Calculated properties

At the r2SCAN level, an O atom (bonded to 2 In and 2 Ga; 3.04 Å from the defect) at an O vacancy holding one H (charge -1; as H on metal; the missing O was bonded to 1 In, 1 Ga and 1 Zn; nearest metals In at 1.6 Å, Zn at 1.9 Å, Ga at 2.1 Å, Ga at 3.1 Å and Ga at 3.3 Å) in amorphous In-Ga-Zn oxide (In:Ga:Zn = 1:2:1) (remark: not checked against measurements; a learned potential made the glass; it may ionize in a larger cell; metals trap two of the electrons, and in HSE06 such forms are almost never as stable as charge +1; includes a lasting rearrangement of the glass; without the cell's charged background, about 0.2 eV higher per unit of positive charge; with the core hole its sign may differ) shows an initial-state O 1s core-level binding energy shift relative to the O average in the defect-free film of 0.28 eV and an initial-state O 1s core-level shift (CLS) from the same atom's binding energy in the pristine structure of 0.08 eV. According to HSE06-D3(BJ)//r²SCAN+rVV10, the reaction O-H* + Si2Cl6 → O-Si(SiCl3)Cl2* + HCl (first ligand exchange; SiCl3 = trichlorosilyl) on hydroxylated MgO(111), with 13.1 bridging OH per nm² (slab area 0.91 nm² per cell) (remark: not checked against measurements; includes a rearrangement of the surface; that state lies past the path's highest saddle) has a reactant adsorption energy (negative if bound) of -1.58 eV.